* Cu₂Ag₃La₂ (C2/m), neutral vacancy on the La sublattice (VLa), 28-atom cell, from the pure elements: DFT (r2SCAN) formation energy 2.4 eV